Simulation summary

When amorphous Si3N4 with one added Li atom (EF = E_CBM − Eg/2) is calculated with r2SCAN+rVV10 on r2SCAN geometries (remark: not checked against measurements; a learned potential made the glass; the guest binds to a flaw of the glass in some cells), the most stable charge state is 1 e.
When a surface O atom (bonded to Si, and to Ta of the adsorbate; 0.5 Å below the adsorbate-free surface's top heavy atom) beside reacted Ta(NMe2)5 (split into C8H24N4Ta (on O) and C2H6N (on Si)) on dehydrated a-SiO2 (strained, exposed Si sites, 1.4 free OH nm⁻²) (adsorbed at an areal density of 0.69/nm²) is calculated with r2SCAN ΔSCF on r2SCAN+rVV10 geometries (remark: its lab check passed, but had no case like this; one small patch, and a learned potential made the glass; the surface is metastable, as it has a lower form; other products may be lower), the core-level O 1s binding energy (from the vacuum level of the adsorbate-free surface, calibrated to one measured line) is 535.94 eV, the core-level O 1s binding-energy shift (relative to the substrate's own line) is -2.22 eV, the initial-state part of the O 1s shift (relative to the substrate's own line) is -1.31 eV and the final-state (screening) part of the O 1s shift (relative to the substrate's own line) is -0.91 eV.
When gaseous MnOCl2⁻ (quintet, anion of: dichlorooxomanganese) is calculated with ωB97X-D3(BJ), the Mn-O distance is 1.763 Å, the Mn-Cl distance (center to ligand) is 2.291 Å, the Cl-Mn-Cl angle is 111 degrees and the Cl-Mn-O angle is 124 degrees.
When gaseous iPr-dad (10 Pa in 100 Pa of N2, iPr-dad: 1,4-diisopropyl-1,4-diazabutadiene) is calculated with unimolecular rate theory on r2SCAN-D4//PBE0-D3(BJ) (remark: the same calculation in ωB97M-V missed its lab check on main-group rates; faster routes may be missing), the log10 of an upper bound on the total one-step unimolecular decomposition rate in s⁻¹ (100 °C) is -14.9, the log10 of an upper bound on the total one-step unimolecular decomposition rate in s⁻¹ (200 °C) is -7.6, the log10 of an upper bound on the total one-step unimolecular decomposition rate in s⁻¹ (300 °C) is -2.8, the log10 of an upper bound on the total one-step unimolecular decomposition rate in s⁻¹ (400 °C) is 0.6 and the temperature at which an upper bound on the total one-step unimolecular decomposition rate reaches 0.01 s⁻¹ is 320 °C.
When an O vacancy capturing one H in amorphous In-Zn-O (In:Zn = 1:2) (q = 0, d(H–Zn) = 1.65 Å, d(H–In) = 1.85 Å, d_min(H···O) = 2.57 Å) is calculated with DFT-r2SCAN (remark: a learned potential made the glass), the Bader charge of H is -0.42 e.
We ran DFT-r2SCAN on yttrium incorporated on the zirconium sublattice adjacent to a vacancy on the oxygen sublattice in ordered Hf0.5Zr0.5O2 [Pc] (polar orthorhombic polymorph, (001) planes occupied alternately by hafnium and zirconium, defect of net charge +1 at the oxygen position 2.04 to 2.16 Å from 2 Zr and 2.13 Å from 1 Hf) and found that its Bader charge of O (one atom 2.2 Å from the defect's centre) is -1.35 e, its Bader charge of O (one atom 2.4 Å from the defect's centre) is -1.35 e, its Bader charge of O (mean over 2 atoms 2.5 Å from the defect's centre) is -1.34 e, its Bader charge of O (one atom 2.8 Å from the defect's centre) is -1.34 e, its Bader charge of O (one atom 2.9 Å from the defect's centre) is -1.35 e and its Bader charge of O (one atom 3.0 Å from the defect's centre) is -1.33 e.
We ran DFT-PBEsol on NbNiGe [Pnma] (r2SCAN structure, axes b < a < c) and found that its product ρλ of resistivity and mean free path (constant mean free path, along a) is 13.4 ×10⁻¹⁶ Ω m², its product ρλ of resistivity and mean free path (constant mean free path, along b) is 28.5 ×10⁻¹⁶ Ω m², its product ρλ of resistivity and mean free path (constant mean free path, along c) is 20.9 ×10⁻¹⁶ Ω m² and its product ρλ of resistivity and mean free path (constant mean free path, from the conductivity's mean over directions) is 19.1 ×10⁻¹⁶ Ω m².
When the (10-10) IDB* in gallium(III) nitride (GaN) [P63mc] is calculated with HSE06 on r2SCAN geometries (remark: not checked against measurements), the fault energy is 308 mJ/m².
When a single nitrogen solute atom on a substitutional site 3.0 Å below the (10-10) surface of ruthenium (optimized geometry has N off its nominal site) is calculated with r2SCAN+rVV10 on rescaled rev-vdW-DF2 geometries (remark: the same calculation in rev-vdW-DF2 missed its lab check on pure metals), the substitution energy (N taken from gaseous NH3 minus 3/2 H2, Ru returned to solid Ru) is 4.18 eV and the segregation energy (from the like site 4.6 Å deep, negative if this site is favored) is -0.09 eV.
When a freestanding (111)-oriented cubic Fm-3m HfO2 thin film with a thickness of 5 cation layers (at +3% biaxial strain, bare, held to its symmetry) is calculated with r2SCAN+rVV10 (remark: not checked against measurements; keeps its phase only while its symmetry is held), the mean cation Bader charge in cation layer 1 (counted from the surface, mean of both faces) is 2.68 e, the mean cation Bader charge in cation layer 2 (counted from the surface, mean of both faces) is 2.70 e and the mean cation Bader charge in cation layer 3 (counted from the surface, mean of both faces) is 2.71 e.
We ran r2SCAN+rVV10 on an unsupported (101) nanosheet comprising 8 cationic layers of orthorhombic Pca21-ZrO2 (P along c, 2 F⁻ adsorbed on the P+ surface and 2 F substituting for O on the P− surface per 37 Å²) (remark: not checked against measurements) and found that its mean bond length of F bound to 2 cations (at the polarization's negative face) is 2.22 Å, its mean Bader charge of F bound to 2 cations (at the polarization's negative face) is -0.79 e, its mean bond length of O bound to 3 cations (at the polarization's negative face) is 2.16 Å and its mean Bader charge of O bound to 3 cations (at the polarization's negative face) is -1.30 e.
When the reaction [C4H12NSi]* + Hf(NMe2)4 → NMe2* + [C4H12NSi]Hf(NMe2)3* (Hf(NMe2)4 = tetrakis(dimethylamido)hafnium) at a full inhibitor layer of bis(dimethylamino)dimethylsilane (bound by SiMe2(NMe2)2 → SiC4H12N* + C2H6N*; 1.1 per nm²) on clean (100) surface of TiN (surface cell area 1.78 nm², p = 10 Pa) is calculated with transition-state theory on r2SCAN+rVV10 (remark: not checked against measurements; a higher saddle may lie on the way; an unconfirmed saddle; other bonds change too; the product can fall back, so it assumes a further step that takes 1 s; with estimated vibrations), the log10 of the net rate per site in s⁻¹, ignoring competing reactions (150 °C) is -30.6, the log10 of the net rate per site in s⁻¹, ignoring competing reactions (250 °C) is -28.7 and the log10 of the net rate per site in s⁻¹, ignoring competing reactions (350 °C) is -27.4.
When L10 PdZn [P4/mmm] is calculated with RPBE//rev-vdW-DF2 (remark: not checked against measurements; counts from a falsely ferromagnetic state of an element), the energy of formation is -0.55 eV/atom.
We ran LC-ωPBE-D3(BJ)/SMD//B3LYP-D4 on the aqueous cleavage of the Si-B bond of Si(OH)3-BH3⁻ (a cluster model of boron-doped silicon) by HF2⁻ (3 further explicit waters, etchant at 1 mol/L, direct path with no adduct) (remark: this method missed its lab check; continuum solvation is poor at so high a charge) and found that its Gibbs energy of the reactant complex relative to the separated reactants (25 °C) is 27.2 kJ/mol, its Gibbs energy of the first transition state relative to the separated reactants (H transfer, 25 °C) is 104.0 kJ/mol, its Gibbs energy of the intermediate relative to the separated reactants (with the bond whole, 25 °C) is 42.7 kJ/mol, its Gibbs energy of the second transition state relative to the separated reactants (Si-F forms and Si-B breaks, 25 °C) is 84.7 kJ/mol and its Gibbs energy of the product complex relative to the separated reactants (25 °C) is -84.0 kJ/mol.
We ran HSE06 on r2SCAN geometries on In-doped Si (Fd-3m, 3.12 at.% substitutional In, 1.5×10²¹ cm⁻³) (periodic charge-neutral doping, pristine r2SCAN lattice constants, SOC not included) (remark: this method missed its lab check; the mass is rough, as the band is strongly mixed) and found that its optical effective mass of the holes is 0.394 m_e and its unscreened plasma energy is 2.33 eV.
We ran rev-vdW-DF2//r2SCAN+rVV10 on the reaction CH3* + H* → CH4(g) (recombinative desorption) at two neighbouring top atoms (Si-CH3 and Ge-H) on otherwise hydrogen-covered silicon (111) surface (1.15 nm² supercell) (remark: r2SCAN+rVV10 missed its lab check on barriers; a state with two lone dangling bonds may have a lower, spin-polarized form) and found that its activation barrier is 2.59 eV and its reverse barrier (from the adsorbed products) is 0.89 eV.
When gaseous Te(iPr)⁺ (triplet, cation of: isopropyltellurium) is calculated with ωB97M-V//ωB97X-D3(BJ) (remark: the singlet is spin-contaminated, so the true gap is probably about twice this), the electronic energy of the singlet relative to the triplet is 0.32 eV.
When Al(N(CH3)3) adsorbed on Cu(111) is calculated with rev-vdW-DF2, the net Bader charge on the adsorbate is 1.31 e, the work function change on adsorption (one adsorbate per 0.9 nm²) is -2.42 eV and the highest harmonic wavenumber of the adsorbate is 3037 cm-1.
When the loss of one I atom from adsorbed MoO2I to the Mo(110) surface, leaving MoO2* and I* is calculated with harmonic transition-state theory on r2SCAN+rVV10//rev-vdW-DF2 (remark: the same calculation in rev-vdW-DF2 missed its lab check on barriers), the log10 of the backward rate constant in s⁻¹ (300 °C, per site at unit coverages) is 9.5.
When the gas-phase reaction GeMe2 → GeMe + Me is calculated with PBE0-D3(BJ) (remark: a structure keeps a stray imaginary mode), the bond dissociation enthalpy at 298 K is 261.7 kJ/mol and the reaction entropy at 298 K and 1 bar is 139 J/(mol K).
We ran DFT-r2SCAN on an O atom (bonded to 3 In and 1 Zn; 2.78 Å from the defect) at interstitial H (charge -1; as H on metal; nearest metals In at 1.9 Å, In at 2.0 Å, In at 2.7 Å, Zn at 2.9 Å and In at 3.2 Å) in a-In–Ga–Zn–O with cation ratio In:Ga:Zn = 3:1:1 (remark: not checked against measurements; a learned potential made the glass; usually not the lowest form at this charge; includes a lasting rearrangement of the glass; without the cell's charged background, about 0.2 eV higher per unit of positive charge; with the core hole its sign may differ) and found that its initial-state O 1s binding-energy shift (relative to its element's mean in the defect-free film) is -0.17 eV and its initial-state O 1s binding-energy shift (relative to the same atom without the defect) is -0.11 eV.
We ran ωB97M-V with measured sublimation enthalpies and rev-vdW-DF2's formation energy of the solid on the reaction 9/2 [Cu(Me-amd)]2(g) + 13 Al(CH3)3(g) → Cu9Al4(s) + 9 Al(Me-amd)(CH3)2(g) + 21 CH3(g) (Me-amd: N,N'-dimethylacetamidinate) (remark: this method missed its lab check) and found that its reaction enthalpy at 298 K is 15.87 eV.
When substitutional gallium adjacent to substitutional indium in diamond cubic silicon [Fd-3m] (charge -1, spin 1/2, about C3v symmetry, nucleus: Si with 4 Si at 2.35 to 2.36 Å, 3.65 Å from the atom with the most spin, mean of 3 alike) is calculated with PBEsol on HSE06 geometries (remark: the isotropic part lacks core polarization), the isotropic ²⁹Si hyperfine coupling a is -22.4 MHz and the axial ²⁹Si hyperfine coupling b (A∥ = a + 2b) is -3.74 MHz.
We ran rev-vdW-DF2//r2SCAN+rVV10 on H2 precursor or reactant on an unpassivated β-Ga2O3(010) surface (not dissociated, surface concentration 0.73E14 cm-2) (remark: the surface is metastable, as it has a lower form; at best metastable, as a reacted form is lower in r2SCAN+rVV10) and found that its adsorption energy (negative if bound) is -0.17 eV.
When rutile TiO2 with 2 Te for Ti in 8 formula units (one quasi-random cell, stress-free, space group Cm, the ideal rutile cell's axes a ≤ b) is calculated with DFT (LDA) (remark: not checked against measurements; the cell is polar, so this may be a frozen ferroelectric's response; undoped rutile TiO2 comes out much too soft; includes local shifts around the defects), the ionic polarization from formal charges is 19.6 μC/cm².
When YCu2Si2 [I4/mmm] is calculated with RPBE, the lattice constant a is 4.0136 Å and the lattice constant c is 10.0779 Å.
We ran DFT-PBEsol on the band of the rock of SiH3 bonded to Si (2 modes per cell) at the reacting site after the step Si2H6(g) → Si2H5* + H* (at the two atoms of one dimer (bare Si and bare Si)) on clean Si0.25Ge0.75(001)-2×1 (2.5 nm² cell) (remark: the product may have lower forms) and found that its harmonic wavenumber (intensity-weighted mean) is 499 cm-1.
When the aqueous cleavage of the Si-N bond of Si(NH2)2-NH in the ring Si(NH2)2NH(SiH2NH) (a cluster model of silicon nitride) by water (helped by H3PO4) (3 further explicit waters, etchant at 1 mol/L, associative path) is calculated with ωB97M-V/C-PCM//B3LYP-D4 (remark: this method missed its lab check; the change with temperature is unreliable; probably overstates the barrier, as another protonated group would leave first; another path, with a much lower barrier, may be taken instead; ωB97M-V's Si-N barriers are far below those from measured etch rates), the log10 of the Eyring rate per bond in s⁻¹ (80 °C, 1 mol/L of etchant) is -1.8 and the log10 of the Eyring rate per bond in s⁻¹ (160 °C, 1 mol/L of etchant) is 1.0.
When an O atom (neighbours In at 2.09 Å (which has 4 O), In at 2.12 Å (5 O), In at 2.19 Å (6 O), Zn at 2.30 Å (5 O); 2.5 Å from the defect) at interstitial H (charge -1; as H on metal; nearest metals In at 2.0 Å, In at 2.0 Å, Zn at 2.8 Å, In at 2.9 Å and In at 3.8 Å) in amorphous In-Zn oxide (In:Zn = 1:1) is calculated with DFT-r2SCAN (remark: such values missed their lab check; a learned potential made the glass; usually not the lowest form at this charge), the quadrupole coupling C_Q of ¹⁷O is 3.31 MHz and the field-gradient asymmetry η is 0.26.
We ran r2SCAN+rVV10 on the reaction O-[C4H12NSi]* + WCl5 → O-WCl4* + [C4H12NSi]Cl at a full inhibitor layer of bis(dimethylamino)dimethylsilane (bound by SiMe2(NMe2)2 + H* → SiC4H12N* + C2H7N; 1.8 per nm²), less one molecule per cell, on a-Al2O3 slab with 7.2 surface OH per nm² (surface cell area 1.11 nm²) (remark: an unconfirmed saddle; one patch of a glass that a learned potential made; other bonds change too; the slab has a lower form) and found that its Bader charge of the reacting O atom at the transition state is -1.15 e, its Bader charge of the reacting Si atom at the transition state is 3.00 e, its Bader charge of the reacting W atom at the transition state is 2.40 e and its Bader charge of the reacting Cl atom at the transition state is -0.70 e.
When an O atom (neighbours Ga at 1.83 Å (which has 4 O), Zn at 1.98 Å (4 O), In at 2.18 Å (3 O); 3.72 Å from the defect) at an O vacancy (charge 0; the missing O was bonded to 3 In; nearest metals In at 1.9 Å, In at 2.0 Å, In at 3.0 Å, Zn at 3.3 Å and In at 3.6 Å) in a-InGaZnO4 at a low density of 4.75 g/cm³ is calculated with DFT-r2SCAN (remark: not checked against measurements; a learned potential made the glass; with the core hole its sign may differ), the initial-state O 1s binding-energy shift (relative to its element's mean in the defect-free film) is -0.35 eV and the initial-state O 1s binding-energy shift (relative to the same atom without the defect) is -0.26 eV.
We ran r2SCAN ΔSCF on r2SCAN+rVV10 geometries on a surface Al atom (bonded to 6 Ni and 3 Al, and to F of the adsorbate; 0.2 Å above the adsorbate-free surface's top heavy atom; one of 4 alike) beside intact adsorbed WF6 on bare NiAl(110) (coverage 1.08 per nm²) (remark: its lab check passed, but had no case like this; partly dissociated, with a bond stretched by over 18%; may be in another magnetic state; at best metastable, as a reacted form is lower) and found that its core-level Al 2p3/2 binding-energy shift (relative to the substrate's own line) is 0.38 eV, its initial-state part of the Al 2p3/2 shift (relative to the substrate's own line) is 0.54 eV and its final-state (screening) part of the Al 2p3/2 shift (relative to the substrate's own line) is -0.16 eV.